Simulation summary

Formula & Symmetry & System & Functional & Remark & Result \\
\hline
GeMgSb₂ & P3m1, #156 & (112̄0) surface plane, slab thickness = 4.4 Å & r²SCAN & - & ⟨d_NN⟩ 2.598 angstrom; film thickness measured between the outermost atomic centers 3.339 angstrom; minimum interatomic distance 2.538 angstrom \\
AgCu₄NiPt₂ & Pmm2, #25 & - & GGA-PBEsol & - & mean atomic volume 12.9 Å³ per atom \\
CuLa₃Pt & C2/m, #12 & (010) surface plane, slab thickness = 8.1 Å & HSEsol & doubtful: it includes the strain energy of another functional's geometry & E_surf 1.05 J m⁻² \\
SrB4O7 & Pmn21 & Ge substituting for B (site 2 of 2), 1 in 16 & r²SCAN+rVV10 & doubtful: the cell isn't fully relaxed & substitution energy 5.96 eV \\
AgGe₃Sr & I4mm, #107 & - & PBEsol+D3(BJ) & - & DOS within ~0.2 eV of E_F 0.280 states/eV per atom \\
BeS₄Zn₃ & P4̄3m, #215 & - & HSE & - & mean atomic volume 18.4 Å³ per atom \\
Au₃LaSr & Cmcm, #63 & (001) surface plane, slab thickness = 4.6 Å & HSEsol & - & calculated energy band gap 0.00 eV \\
AuCa₂Ge₄Ni₃ & P4̄m2, #115 & neutral Ge(Ni) (4-fold site), 30-atom supercell & r²SCAN & - & mean outward relaxation of the nearest neighbours around the defect 0.183 angstrom; largest atomic shift in the host crystal 0.188 angstrom \\
Zr3ScCo8Al4 & Pm-3m & - & GGA-PBEsol & - & heat of formation -0.46 eV atom⁻¹ \\
Ag₃InSe₄Ti & P4̄3m, #215 & - & r²SCAN & - & mean atomic volume 28.3 Å³ per atom \\
LiAgHgSiSe4 & Pc & - & GGA-PBEsol & - & mean atomic volume 24.4 Å³ per atom \\
AsFeO₄ & C2, #5 & Mn(Fe), 1 in every 4 substituted & SCAN+rVV10 & doubtful: it includes the strain energy of another functional's geometry & substitution energy -0.70 eV \\
GeHfPt & P6̄2m, #189 & - & r²SCAN-L & - & DOS within ~0.4 eV of E_F 0.384 states/eV per atom \\
FeGa₅Ir₆ & C2/m, #12 & Pd(Ir) (next to 1 Fe and 7 Ga), 1 in every 12 substituted & optB88-vdW & - & DOS within ~0.4 eV of E_F 0.493 states/eV per atom; spin polarization ratio near the Fermi energy -33.77 %; total spin magnetic moment of the cell 7.744 μB; largest atomic spin magnetic moment 3.125 μB \\
IrSiTe & P2₁/c, #14 & (001) surface plane, slab thickness = 5.8 Å & LAK & doubtful & work function 4.70 eV \\
YCu4Ga & Cmmm & In substituting for Ga, 1 in 6 & HSE & - & DOS within ~0.4 eV of E_F 0.372 states/eV per atom \\
As₄Co₃La₂Pt & P4̄m2, #115 & neutral V(As) (site 3 of 3), 30-atom supercell, referenced to the pure elements & MACE-MPA-0 (machine-learned potential) & - & formation enthalpy 3.13 eV \\
AgCo₄Ni₃ & P2/m, #10 & - & r²SCAN & - & DOS within ~0.4 eV of E_F 0.895 states/eV per atom; spin polarization ratio near the Fermi energy -69.87 %; largest atomic spin magnetic moment 2.034 μB \\
Ca3Sn & P63/m & (10-11) surface, 12.4 Å film & GGA-PBEsol & - & work function 3.27 eV \\
LaS₆Y₃ & P2₁/m, #11 & (010) surface plane, slab thickness = 6.0 Å & HSE & - & calculated energy band gap 3.05 eV \\
Si₃Y₅ & I4/mcm, #140 & neutral V(Si) (10-fold site), 32-atom supercell & r²SCAN+D3(BJ) & - & DOS within ~0.4 eV of E_F 1.010 states/eV per atom \\
NbRhCoGa & F-43m & (110) surface, 8.6 Å film & BEEF-vdW & - & DOS within ~0.2 eV of E_F 0.778 states/eV per atom; spin polarization ratio near the Fermi energy 8.54 %; largest atomic spin magnetic moment 0.902 μB \\
Pb₃S₄Zn & P1̄, #2 & - & HSE & - & calculated energy band gap 1.26 eV \\
CaCu8Zn4 & C2/m & - & LDA & - & DOS within ~0.4 eV of E_F 0.348 states/eV per atom \\